Cu$_{4}$InBi (P$\bar{6}$m2, #187) / PET-OMat-S (machine-learned potential) / wavenumber of the lowest-lying optical phonon at the Brillouin zone centre (negative if imaginary): -51.64 1/cm
Mo$_{2}$PtNi (P2/m, #10) / MACE-MPA-0 (machine-learned potential) / wavenumber of the lowest-lying optical phonon at the Brillouin zone centre (negative if imaginary): 47.72 1/cm